Crystal	Symmetry	Case	Theory	Remark	Result
rhombohedral Na2SnTeO6	R3	+1% uniaxial strain along [0001]	LDA	-	computed electronic band gap 2.59 eV
L12 Ni3Pd	Pm-3m	-	PBEsol+DMFT	-	largest long-lived d-shell local moment in the paramagnetic state 0.454 Bohr magnetons; max. instantaneous d moment 1.046 Bohr magnetons; ratio of the quasiparticle effective mass to the band mass 2.731
tetragonal AgCdAsS4	I-4	-	PBEsol	doubtful	average high-frequency dielectric constant 8.415; isotropically averaged refractive index n(λ → ∞) 2.901
rhombohedral WHfS2Se2	R3m	-	HSE06	doubtful: it includes the strain energy of another functional's geometry	heat of formation -0.99 eV/atom
monoclinic YK2BiSeS3	Pm	-	PBEsol	-	Debye temperature from elastic constants 270.4 K
rhombohedral ZrP (zirconium monophosphide)	R3m	-	WC	-	N(E) within ~0.2 eV of EF 0.244 states/eV per atom; average band velocity magnitude at EF 3.492 10⁵ m/s
orthorhombic AgCd2InSe2S2	Fmm2	-	PET-OMat-S+D3(BJ) (machine-learned potential)	-	heat of formation -0.52 eV/atom
LiCd2GaS4	I-42m	-3% biaxial strain in the (001) plane	LDA	-	strain energy per atom 6.550 meV atom⁻¹; ⟨σ∥⟩ (tension positive) -1.608 GPa
trigonal Pt9MgAl2	P-3m1	-	PET-OMat-S (machine-learned potential)	-	G_Hill 68.44 GPa; Hill-averaged Young's modulus 183.8 GPa; single-crystal elastic constant C11 303.2 GPa; single-crystal elastic constant C12 145.8 GPa; single-crystal elastic constant C13 132.5 GPa; single-crystal elastic constant C33 319.6 GPa
CrRh3	Pm-3m	-	rMGGAC	-	N(E) within ~0.2 eV of EF 1.017 states/eV per atom; average band velocity magnitude at EF 4.739 10⁵ m/s; spin polarization around the Fermi energy 24.75 %; maximum spin magnetic moment on a single atom 3.046 Bohr magnetons
monoclinic SrCa3Mg2Se6	C2	-	PBEsol	-	heat of formation -1.75 eV/atom
orthorhombic Ti6Nb2VZn3	Cmmm	-2.4% biaxial strain in the (001) plane	r2SCAN+SOC	-	N(E) within ~0.4 eV of EF 1.219 states/eV per atom; strain energy per atom 8.322 meV atom⁻¹; ⟨σ∥⟩ (tension positive) -3.465 GPa
monoclinic V4S3O3	C2	-	PBEsol	-	lowest zone-center optical phonon frequency (negative if imaginary) 25.32 cm^-1
L12 TiIr3	Pm-3m	-	r2SCAN+rVV10	-	computed electronic band gap 0.00 eV
trigonal SiGeS2Se2	P-3m1	-	vdW-DF2	-	heat of formation -0.30 eV/atom
rhombohedral Al3B2N4Sb	R3m	-	r²SCAN	-	N(E) within ~0.2 eV of EF 0.078 states/eV per atom
KN3	R-3m	-	BLYP+D3(BJ)	-	computed electronic band gap 4.16 eV
tetragonal ZrZnAl2	P4/mmm	on the lattice of ZrAuAl2	HSE06	doubtful	average band velocity magnitude at EF 10.11 10⁵ m/s
monoclinic Cs2Ac2SeS3	Pm	+1.6% uniaxial strain along [100]	PBEsol	-	lowest zone-center optical phonon frequency (negative if imaginary) 40.30 cm^-1; average high-frequency dielectric constant 4.745; isotropically averaged refractive index n(λ → ∞) 2.178
tetragonal Hf3C2N	I4/mmm	-	WC	-	computed electronic band gap 0.00 eV
cubic Co3NiAl4	Im-3m	-	HSE06	doubtful	average volume per atom 11.9 A^3/atom
tetragonal SrPtGe3	I4mm	-	HSE06	-	average volume per atom 20.5 A^3/atom
trigonal SrMoF6	P312	-	PBEsol	-	maximum spin magnetic moment on a single atom 1.678 Bohr magnetons
monoclinic AuAg4Sn	C2/m	-	MACE-MPA-0 (machine-learned potential)	-	lowest zone-center optical phonon frequency (negative if imaginary) 48.29 cm^-1
tetragonal FeCoNi2	P4/mmm	-	vdW-DF-cx	-	net spin moment 1.38 μB/atom
hexagonal Hf2S (dihafnium sulfide)	P63/mmc	+1.5% biaxial strain in the (0001) plane	HSE06	without LO-TO splitting	highest Γ-point phonon frequency 320 cm^-1
monoclinic K3Cu2AgC6	C2/m	-	vdW-DF-cx	doubtful: it includes the strain energy of another functional's geometry	heat of formation 0.35 eV/atom
Ca2LaBiO6	C2/m	-	r²SCAN	-	average distance from the Bi site to its 6 nearest neighbors 2.108 angstrom
orthorhombic TaTiAu8	Cmmm	-	PET-OMAD-S (machine-learned potential)	-	bulk modulus 163 GPa
orthorhombic NbB4	Immm	on the lattice of CrB4	HSE06	without LO-TO splitting	highest Γ-point phonon frequency 1144 cm^-1
hexagonal TiRhSn	P63/mmc	-	PBEsol	-	resistivity–mean free path product in the basal plane 19.24 10⁻¹⁶ Ω m²; ρλ product along [001] 4.936 10⁻¹⁶ Ω m²; ν_VRH 0.362; isotropic aggregate VP 5.108 km/s; polycrystalline shear wave velocity 2.377 km/s; Debye temperature from elastic constants 313.6 K
tetragonal CuZr2As3	P-4m2	-	N12	-	average volume per atom 17.5 A^3/atom